SrHfSb2O8 [P-3m1] by PBEsol => formation energy from the elements -2.09 eV per atom
CoNiAg₂Al₆ [#38] by r2SCAN => formation energy from the elements -0.14 eV per atom